DFT results

| Compound | Space group | System | Theory | Remark | avg. transverse strain εT [%] |
|---|---|---|---|---|---|
| HfNbCN | R3m | +1.5% uniaxial strain along [1-100] | r²SCAN | - | -0.358 |
| Mo3WS8 | P-6m2, hexagonal | +0.75% uniaxial strain along [11-20] | PBE+D3(BJ) | - | -0.139 |
| SrPbSn2O6 | I-42m | +1% uniaxial strain along [001] | GGA-PBE | - | -0.311 |
| Au5Sr | P6/mmm, hexagonal | -0.75% uniaxial strain along [0001] | GGA-PBE | - | 0.325 |
| tetragonal rutile VO2 | - | +2.4% uniaxial strain along [001] | GGA-PBEsol | - | -0.696 |
| GaCuSSe | P3m1, trigonal | +0.75% uniaxial strain along [0001] | GGA-PBEsol | - | -0.234 |
| SnSi5C6 | P3m1 | +0.8% uniaxial strain along [0001] | GGA-PBE | - | -0.082 |
| Mg2ZnO3 | P-3m1 | -0.5% uniaxial strain along [0001] | GGA-PBEsol | - | 0.107 |
| MoWS4 | P-6m2, hexagonal | -1% uniaxial strain along [1-100] | PBE+D3(BJ) | - | 0.179 |
| In2Hg3S6 | P3m1, trigonal | +3% uniaxial strain along [11-20] | rev-vdW-DF2 | - | -1.310 |
| GeSi3C4 | P3m1, trigonal | -0.75% uniaxial strain along [0001] | GGA-PBEsol | - | 0.077 |
| Al2In4As3Sb3 | P3m1, trigonal | +0.8% uniaxial strain along [11-20] | GGA-PBEsol | - | -0.259 |
| Al3GaO6 | R3, rhombohedral | -2% uniaxial strain along [11-20] | GGA-PBEsol | - | 0.548 |
| Ge2ZrTiO6 | R3m, rhombohedral | +1.2% uniaxial strain along [0001] | GGA-PBEsol | - | -0.239 |
| Cu2ZnSnS4 | I-42m | -1.6% uniaxial strain along [001] | r²SCAN | - | 0.606 |
| AlB5N6 | P-62m, hexagonal | -4.5% uniaxial strain along [1-100] | PBE+D3(BJ) | - | 0.625 |
| VTiO4 | Pnc2, orthorhombic | -2% uniaxial strain along [001] | r²SCAN | doubtful: the run may have ended in a false, metastable or unconverged electronic or spin state | 0.865 |
| ScPb2NbO6 | Pmm2 | +1.6% uniaxial strain along [010] | r²SCAN | - | -0.547 |
| AlIn6P4As3 | R3m, rhombohedral | -0.5% uniaxial strain along [0001] | GGA-PBEsol | - | 0.120 |
| HfTiTe4 | P-3m1 | -1.5% uniaxial strain along [11-20] | PBE+D3(BJ) | - | 0.325 |
| CSi2 | P-3m1, trigonal | -0.75% uniaxial strain along [11-20] | GGA-PBEsol | - | 0.155 |
| CdHgBeTe3 | P3m1 | -1.5% uniaxial strain along [1-100] | GGA-PBE | - | 0.459 |
| GaPtMn | P63/mmc, hexagonal | -0.5% uniaxial strain along [1-100] | GGA-PBEsol | - | 0.188 |
| PdBi | P63/mmc, hexagonal | +1.6% uniaxial strain along [1-100] | GGA-PBEsol | - | -0.665 |